Computed values

At the OFR2 level, InPSTe₂ in Imm2 (pressure: 1 GPa) shows a computed electronic band gap of 0.00 eV.